| formula | symmetry | functional | remark | result |
|---|---|---|---|---|
| trigonal CaYCu2Sn2 | P-3m1, trigonal | PET-MAD-S 1.6 (machine-learned potential) | - | VRH shear modulus G 36.87 GPa; E_VRH 90.55 GPa; elastic constant C11 140.7 GPa; elastic constant C12 37.91 GPa; elastic constant C13 35.85 GPa; elastic constant C33 53.96 GPa |
| cubic CrCd3 | Pm-3m, cubic | MACE-MPA-0 (machine-learned potential) | not the ground state | VRH shear modulus G 23.48 GPa; E_VRH 62.42 GPa; elastic constant C11 82.26 GPa; elastic constant C12 50.11 GPa; elastic constant C44 30.28 GPa; Poisson's ratio (Voigt–Reuss–Hill average) 0.329 |
| rhombohedral KScSSe | R3m, rhombohedral | MACE-MPA-0 (machine-learned potential) | - | VRH shear modulus G 27.04 GPa; E_VRH 66.85 GPa; elastic constant C11 84.66 GPa; elastic constant C12 23.63 GPa; elastic constant C13 22.11 GPa; elastic constant C33 75.73 GPa |
| trigonal Cd5ZnS4Te2 | P3m1, trigonal | GAM | - | VRH shear modulus G 13.60 GPa; E_VRH 36.63 GPa; elastic constant C11 55.94 GPa; elastic constant C12 33.44 GPa; elastic constant C13 26.95 GPa; elastic constant C33 74.07 GPa |
| monoclinic ordered SrZnIn0.5Ga2.5 | C2, monoclinic | PET-OMat-S (machine-learned potential) | - | VRH shear modulus G 21.11 GPa; E_VRH 54.24 GPa; Poisson's ratio (Voigt–Reuss–Hill average) 0.285; longitudinal wave speed cL in a polycrystal 3.501 km s⁻¹; S-wave velocity of the polycrystalline material 1.920 km s⁻¹; θD from elastic constants 226.4 K |
| Sr6ZnAl | Cmmm | SevenNet-l3i5 (machine-learned potential) | - | VRH shear modulus G 10.88 GPa; E_VRH 27.21 GPa; Poisson's ratio (Voigt–Reuss–Hill average) 0.250; longitudinal wave speed cL in a polycrystal 3.317 km s⁻¹; S-wave velocity of the polycrystalline material 1.916 km s⁻¹; θD from elastic constants 180.4 K |
| hexagonal La3Pt2CuIn3 | P-62m, hexagonal | SevenNet-l3i5 (machine-learned potential) | - | VRH shear modulus G 18.58 GPa; E_VRH 51.64 GPa; elastic constant C11 104.0 GPa; elastic constant C12 66.43 GPa; elastic constant C13 68.13 GPa; elastic constant C33 89.57 GPa |
| rhombohedral Ta2MoSi5C8 | R3m, rhombohedral | PET-OMAD-S (machine-learned potential) | - | VRH shear modulus G 93.41 GPa; E_VRH 243.5 GPa; elastic constant C11 369.5 GPa; elastic constant C12 110.6 GPa; elastic constant C13 119.5 GPa; elastic constant C33 423.3 GPa |